Computed values

Neutral interstitial boron (B_i) in Ta2NbN3 (tantalum niobium nitride) (Pmc21, #26) (simulation box of 24 atoms) was studied in GGA-PBE, where its largest host-atom relaxation distance equals 0.282 Å.

The neutral carbon self-interstitial (C_i) in C2 Hf2 N1 Zr1 (P3m1, #156) (biaxial ε∥ = +2.4% on (0001), 24 atoms/cell) was studied in GGA-PBE, where its largest host-atom relaxation distance equals 0.609 Å.